Compound, Space group, Functional, Static relative permittivity, lab value
KNbO3, Amm2, PBE, 333, "static permittivity = 700 (293 K, approximate value)"